Simulation summary

At the hybrid DFT (HSE06) level, Sn replacing Ge (Sn_{Ge}) in BaInGa2Ge (C2) (1 in 5) shows an electronic DOS in a window of about ±0.4 eV centered on the Fermi energy of 0.282 states/eV per atom.